Calculated properties

compound	space group	method	volume [Å³ per atom]
CaAgSI	R-3m	PET-OMat-S+D3(BJ) (machine-learned potential)	27